Computed values

## PdPtZn6 [P4/mmm]
r2SCAN results
colour CIELAB (L*): 83
colour CIELAB (a*): 7
colour CIELAB (b*): 7
colour CIELAB (C*): 10

## CuMg$_6$CoO$_8$ [P4/mmm, #123]
r2SCAN+U results
colour CIELAB (L*): 30
colour CIELAB (a*): 9
colour CIELAB (b*): 3
colour CIELAB (C*): 9

## YMg$_3$Au$_2$ [Pmc2$_1$, #26]
r2SCAN results
colour CIELAB (L*): 86
colour CIELAB (a*): -1
colour CIELAB (b*): 1
colour CIELAB (C*): 1

## CaIrIn$_4$ [Cmcm, #63]
r2SCAN results
colour CIELAB (L*): 82
colour CIELAB (a*): 0.00
colour CIELAB (b*): 2
colour CIELAB (C*): 2

## Sr$_3$Ni$_2$Ga$_3$ [Cmcm, #63]
r2SCAN results
colour CIELAB (L*): 79
colour CIELAB (a*): 0.00
colour CIELAB (b*): 7
colour CIELAB (C*): 7

## CaPt$_3$Ga$_4$ [P4/mmm, #123]
r2SCAN results
colour CIELAB (L*): 85
colour CIELAB (a*): 0.00
colour CIELAB (b*): 17
colour CIELAB (C*): 17

## Co2NiRh [I4/mmm]
r2SCAN results
colour CIELAB (L*): 84
colour CIELAB (a*): 2
colour CIELAB (b*): -1
colour CIELAB (C*): 2

## Ti$_6$TaRh$_5$ [Immm, #71]
r2SCAN results
colour CIELAB (L*): 83
colour CIELAB (a*): -1
colour CIELAB (b*): 12
colour CIELAB (C*): 12